{"compound": "B2GeNb4Se", "space_group": "P-6m2", "method": "r2SCAN", "density of states within about 0.2 eV of the Fermi level [states/eV per atom]": 0.359}
{"compound": "Ir4MgSc", "space_group": "F-43m", "system": "ε_[111] = +0.5%, uniaxial", "method": "PBEsol", "density of states within about 0.2 eV of the Fermi level [states/eV per atom]": 0.895, "energy relative to the unstrained cell [meV/atom]": 0.373, "uniaxial stress, positive in tension [GPa]": 1.470}
{"compound": "MgCrCo2B4", "space_group": "Pmmm", "method": "HSE06", "density of states within about 0.2 eV of the Fermi level [states/eV per atom]": 0.262}
{"compound": "CCrWZr", "space_group": "P-6m2", "system": "lattice fixed to that of ZrTaCrC", "method": "BEEF-vdW", "density of states within about 0.2 eV of the Fermi level [states/eV per atom]": 1.096}
{"compound": "Ti8W", "space_group": "I4/mmm", "method": "PBEsol", "density of states within about 0.2 eV of the Fermi level [states/eV per atom]": 1.949}
{"compound": "CoInSn", "space_group": "P4mm", "system": "at 4 GPa", "method": "r2SCAN", "density of states within about 0.2 eV of the Fermi level [states/eV per atom]": 0.421, "spin polarisation near the Fermi level [%]": -5.99, "largest spin moment on one atom [μB]": 0.932}
{"compound": "TaZrCoSi2", "space_group": "C2/m", "method": "vdW-DF2", "density of states within about 0.2 eV of the Fermi level [states/eV per atom]": 0.474}
{"compound": "Ge5Nb2SiTa", "space_group": "C2", "method": "HSE03+SOC", "density of states within about 0.2 eV of the Fermi level [states/eV per atom]": 0.328}
{"compound": "CuNi2Sn", "space_group": "Amm2", "system": "lattice fixed to that of Ni2AgSn", "method": "vdW-DF-cx", "density of states within about 0.2 eV of the Fermi level [states/eV per atom]": 0.742}
{"compound": "L12-ordered Au3Cu", "method": "rMS-RPBEl", "remark": "doubtful", "density of states within about 0.2 eV of the Fermi level [states/eV per atom]": 0.317}
{"compound": "AuLa", "space_group": "Pnma", "method": "BEEF-vdW", "density of states within about 0.2 eV of the Fermi level [states/eV per atom]": 0.973}
{"compound": "Sc4IrAg2Zn", "space_group": "R-3m", "method": "AM05", "density of states within about 0.2 eV of the Fermi level [states/eV per atom]": 0.719}
{"compound": "GaY3Zn2", "space_group": "P-3m1", "system": "ε_biax = +0.8% in the (0001) plane", "method": "rev-vdW-DF2", "density of states within about 0.2 eV of the Fermi level [states/eV per atom]": 0.923}
{"compound": "ZrSi2 (zirconium disilicide)", "space_group": "Cmcm", "method": "PBEsol", "density of states within about 0.2 eV of the Fermi level [states/eV per atom]": 0.230}
{"compound": "Mn5Pd", "space_group": "P-3m1", "method": "PBEsol", "remark": "doubtful", "density of states within about 0.2 eV of the Fermi level [states/eV per atom]": 1.365}
{"compound": "Cd4SSeTe2", "space_group": "Cmmm", "method": "r²SCAN-L", "density of states within about 0.2 eV of the Fermi level [states/eV per atom]": 0.301}